Computed values

Crystal	Case	Method	Remark	Shortest bond length O-Ga [Å]	Longest bond length O-Ga [Å]	Bond length O-Hf (to the adsorbate) [Å]
clean (010) surface of β-Ga2O3	surface O atom (bonded to 2 Ga, and to Hf of the adsorbate; 0.1 Å below the adsorbate-free surface's top heavy atom; one of 2 alike) beside intact adsorbed HfCp(NMe2)3, surface coverage 0.73 nm⁻²	r2SCAN+rVV10	the surface is metastable, as it has a lower form; partly dissociated, with a bond stretched by over 18%; a bond of the surface opens	1.88	1.95	2.02